Within r²SCAN, As at the P position (As_P) in rhombohedral Rb2K2HgP2 (space group R-3m) (1/8 substitution) is found to have a substitutional energy of -0.26 eV.

Si at the In position (Si_In) in orthorhombic CuHg2InS4 (space group Pmn2_1) (1/4 substitution) was studied in r2SCAN+SOC, where its substitutional energy equals 1.19 eV.

Pd at the Rh position (Pd_Rh) in tetragonal ScRhGa5 (space group P4/mmm) (1/4 substitution) was studied in PBEsol, where its substitutional energy equals 0.40 eV.

Within r2SCAN+SOC, Ca at the Sr position (Ca_Sr) in cubic BaSrAl4 (space group F-43m) (1/4 substitution) is found to have a substitutional energy of -0.02 eV.

Pd at the Co position (Pd_Co) (next to 8 Si) in tetragonal VCo3Si5 (space group I-4m2) (1/12 substitution) was studied in HSE06, where its substitutional energy equals -0.47 eV.

Within PET-OMat-S (machine-learned potential), Pd at the Rh position (Pd_Rh) (site 2 of 2) in triclinic RhSi3As2 (space group P1) (1/6 substitution) is found to have a substitutional energy of 0.66 eV.

Al at the Cr position (Al_Cr) in trigonal Hf2CrN3 (space group P-3m1) (1/8 substitution) was studied in r2SCAN+rVV10 (remark: doubtful: it includes the strain energy of another functional's geometry), where its substitutional energy equals -0.40 eV.

Ti at the Sn position (Ti_Sn) in tetragonal Zn2SnSe4 (space group I-42m) (1/5 substitution) was studied in vdW-DF2 (remark: doubtful: it includes the strain energy of another functional's geometry), where its substitutional energy equals -2.02 eV.